CrFeRh2 (I-4m2); r2SCAN meta-GGA; nearest neighbours (Cr–Rh) 2.65 Å; nearest neighbours (Fe–Rh) 2.65 Å